Simulation summary

r2SCAN meta-GGA gives BaBe2Si2O7 (Fmm2) a mass density of 4.01 g/cm3, an energy above the convex hull of competing phases of 77 meV/atom and an energy of cohesion of 6.32 eV atom⁻¹. When BaBe2Si2O7 (barylite) is measured, the density is 4 g/cm³.
r2SCAN meta-GGA gives Fe2Co3NiSi2 (P-4m2) a mass density of 7.61 g/cm3, an energy above the convex hull of competing phases of 62 meV/atom, an energy of cohesion of 5.04 eV atom⁻¹ and a DOS(EF) of 0.57 per eV per atom.
r2SCAN+rVV10 predicts that CsPaSe3 (Pnma) has a mass density of 5.81 g/cm3, an energy above the convex hull of competing phases of 45 meV/atom and an energy of cohesion of 4.74 eV atom⁻¹.
r2SCAN+rVV10 gives LiTl3Cl4 (I-43m) a mass density of 5.95 g/cm3 and an energy of cohesion of 3.14 eV atom⁻¹.
r2SCAN meta-GGA gives NaV2F6 (C2/m) a mass density of 3.44 g/cm3, an energy above the convex hull of competing phases of 13 meV/atom and an energy of cohesion of 4.92 eV atom⁻¹.
r2SCAN+U gives CoTiAs2O6 (P42/n) a mass density of 3.39 g/cm3 and an energy above the convex hull of competing phases of 87 meV/atom.
r2SCAN meta-GGA predicts that ZrRuAs (P-62m) has a mass density of 9.02 g/cm3, an energy above the convex hull of competing phases of 7 meV/atom, an energy of cohesion of 5.90 eV atom⁻¹ and a DOS(EF) of 0.79 per eV per atom.
r2SCAN+rVV10 predicts that KNi2P2 (P4/mmm) has a mass density of 4.09 g/cm3, an energy above the convex hull of competing phases of 83 meV/atom, an energy of cohesion of 4.04 eV atom⁻¹ and a DOS(EF) of 0.21 per eV per atom.